Calculated properties

LDA run on CoCu₁₀PdPt₂ (Pm, no. 6) (remark: doubtful: it includes the strain energy of another functional's geometry) finished: enthalpy of mixing ΔH_mix from the R3m end members CoPtCu₅ and PdPtCu₅ = -6.395 meV atom⁻¹